Computed values

Formula	Space group	Theory	Result
monoclinic Fe1 O4 Ta1	P2/c	r2SCAN+rVV10	cell volume per atom 10.8 A^3/atom
EuCO3	Pmmn	r2SCAN+rVV10	density 6.27 g/cc; energy relative to competing phases 71 meV atom⁻¹; cohesive energy (E_coh) 6.10 eV/atom
tetragonal Hg4 Li1 Mg1 Tb1	I-4m2	DFT-r2SCAN	formation energy per atom -0.40 eV/atom
orthorhombic Ca1 Ni1 Pt1	Imma	DFT-r2SCAN	density 9.70 g/cc; cohesive energy (E_coh) 4.80 eV/atom; N(EF) 0.88 per eV per atom